Simulation summary

[HSE06] D019 Co3W: electronic density of states near the Fermi level (within about 0.4 eV) = 0.354 states/eV per atom, spin polarization P close to the Fermi level = 12.44 %, maximum spin magnetic moment on a single atom = 1.190 μB
[r2SCAN] AuNbZr6 (C2/m): electronic density of states near the Fermi level (within about 0.4 eV) = 1.266 states/eV per atom
[LDA] Ge3Se2S (Amm2): electronic density of states near the Fermi level (within about 0.4 eV) = 0.107 states/eV per atom
[PBEsol] Si2GeSn (P-3m1), neutral Si vacancy (VSi) (next to 3 Ge and 1 Si), supercell size: 32 atoms: electronic density of states near the Fermi level (within about 0.4 eV) = 0.170 states/eV per atom